Calculated properties

corundum (Al2O3), As_Al defect, charge -2, atom: Al with 6 O at 1.85 to 2.23 Å, 2.7 Å from the defect | r2SCAN ΔSCF (remark: such values missed their lab check, which had only other elements) | change in aluminum 2p binding energy from its perfect-crystal value -0.73 eV | Al 2p initial-state CLS vs. defect-free bulk -0.37 eV | core-hole screening component of the aluminum 2p XPS chemical shift vs. the defect-free crystal -0.36 eV